| Crystal | Case | Functional | Height of H above the clean surface's top atoms [Å] | Distance from H to the nearest Si [Å] | Distance from H to the nearest Ni [Å] | Bader charge of H [e] |
|---|---|---|---|---|---|---|
| transition state for H penetration into the Si-terminated NiSi2(111) surface | between the most stable adsorbed and absorbed (≤ 2.58 Å deep) states of H, at 2.0 atoms/nm² | rev-vdW-DF2 | -1.59 | 1.64 | 1.92 | -0.50 |